DFT results

| Compound | Space group | System | Method | Remark | Result |
|---|---|---|---|---|---|
| amorphous In-Ga-Zn-O (In:Ga:Zn = 2:1:3) | - | In atom (neighbours O at 2.06, 2.06, 2.08, 2.17 and 2.29 Å; nearest metal Zn at 3.28 Å; 4.36 Å from the defect) at an O vacancy (charge +1; the missing O was bonded to 2 In and 2 Zn; nearest metals Zn at 2.0 Å, In at 2.0 Å, In at 2.4 Å, Zn at 2.8 Å and In at 3.4 Å) | HSE06 on r²SCAN geometries | a learned potential made the glass; it may ionize in a larger cell; this form is never the stable one in HSE06 | s contribution to the local spin moment in the PAW sphere 0.003 electrons; atomic p spin population (PAW sphere) 0.000 electrons; d-orbital spin population in the atom's PAW sphere 0.000 electrons |
| diniobium nitride (Nb2N) | P-31m | Cu dopant on a N site (Cu_N), lowest of the nonequivalent sites, elemental-reference or zero-vacancy-energy bounds for the rich limits, equilibrium with other compounds disregarded | DFT (r2SCAN) | not checked against measurements | dissolution energy of Cu from bulk Cu (Nb-rich) 2.93 eV; dissolution energy of Cu from bulk Cu (N-rich) 6.09 eV |
| gas-phase dissociation SnHMe2 → SnMe2 + H | - | - | ωB97M-V//ωB97X-D3(BJ) | not checked against measurements | bond dissociation energy D_0 1.95 eV |
| silver (Ag) | Fm-3m | Mn solute–vacancy exchange jump into a neighboring Ag site, jump distance 2.9 Å, fractional displacement (0, 0.5, 0.5) | DFT (r2SCAN) | not checked against measurements | forward hop barrier 0.52 eV |